First-principles data

compound & space group & theory & result \\
\hline
ZnCoFe2V2O10 & Pmn21 & DFT (r2SCAN) & density 4.09 g/cm³; energy above competing phases 34 meV/atom; cohesive energy 5.31 eV/atom \\
Sr3As2 (strontium arsenide) & Pnma, orthorhombic & DFT (r2SCAN) & density 4.23 g/cm³; cohesive energy 3.55 eV/atom \\